{"compound": "CaPt2B", "space_group": "No. 180", "method": "DFT (r2SCAN)", "volume [Å³ per atom]": 16.3}
{"compound": "Sr2YCu2CoO7", "space_group": "No. 69", "method": "hybrid DFT (HSE06)", "calculated band gap [eV]": 2.81}
{"compound": "Na2AgAsSe4", "space_group": "I-4", "method": "r²SCAN+rVV10", "volume [Å³ per atom]": 25.8}
{"compound": "Rb2PdWS4", "space_group": "No. 70", "method": "r²SCAN + spin-orbit coupling", "valence spin splitting [meV]": 0.00, "valence spin splitting coefficient α [eV Å]": 0.00, "conduction spin splitting [meV]": 0.00, "conduction spin splitting coefficient α [eV Å]": 0.00}
{"compound": "NiAuZn", "space_group": "No. 8", "method": "DFT (r2SCAN)", "states at the Fermi level per eV per atom of its element (Ni 3d)": 0.69, "states at the Fermi level per eV per atom of its element (Au 5d)": 0.065, "states at the Fermi level per eV per atom of its element (Zn 3d)": 0.006}
{"compound": "CuAlF5", "space_group": "No. 71", "method": "hybrid DFT (HSE06)", "calculated least direct gap [eV]": 4.85}
{"compound": "Na2Mn2RhO6", "space_group": "C2/m", "method": "r²SCAN+U", "site moments (Mn) [μB]": 3.17, "site moments (Rh) [μB]": -0.08}
{"compound": "C20H28Ag2N4O10S2", "space_group": "P-1", "method": "r²SCAN+rVV10 shifted to the HSE06 gap", "onset of direct absorption at 1 per μm [eV]": 4.11, "calculated onset above band gap [eV]": 0.44, "onset of direct absorption at 10 per μm [eV]": 4.99, "direct absorption at 589 nm [per μm]": 0.00, "efficiency of an ideal solar cell 0.5 μm thick by direct absorption [%]": 0.0}